Calculated properties

At the MACE-MPA-0 (machine-learned potential) level, CuZnAlP$_2$ in Pmmm, no. 47 shows a volume of 18.5 Å³/atom.

At the MACE-MPA-0+D3(BJ) (machine-learned potential) level, Cs$_2$PbSnBr$_6$ in Fm$\bar{3}$m, no. 225 (+0.8% uniaxial strain along [001]) shows a volume of 40.9 Å³/atom.

According to PET-OMAD-S (machine-learned potential), Cd$_3$ZnTe$_4$ in Cm, no. 8 (+1.5% biaxial strain in the (001) plane) has a volume of 33.1 Å³/atom.

At the PBE+U level, PbV$_3$O$_4$F$_6$ in Fm$\bar{3}$m, no. 225 shows a volume of 10.3 Å³/atom.